Computed values

TaCr4C5 (space group R-3m), spins alternating (11-20) planes / DFT (PBEsol) / crystallographic density Dx 8.487 g/cc / average nearest-neighbour interatomic distance 2.033 angstrom
CoRuMo₂ (space group P4/mmm, tetragonal) / DFT (PBEsol) / density of states N(E) averaged over approximately EF ± 0.2 eV 0.931 states/eV per atom / average band velocity magnitude at EF 4.617 10⁵ m/s / shear modulus (VRH average) 128.5 GPa / VRH-averaged elastic modulus E 336.1 GPa / stiffness matrix element C11 529.5 GPa / stiffness matrix element C12 110.2 GPa
ScPb2AsS6 (space group Fm-3m) / DFT (PBEsol) / cell length a 9.573 angstrom / crystallographic density Dx 5.501 g/cc / average nearest-neighbour interatomic distance 2.562 angstrom
Sr2ZrO4 (space group Pbam), -1% biaxial strain in the (010) plane / rigid-ion Morse (force field) / average volume per atom 15.3 Å³ per atom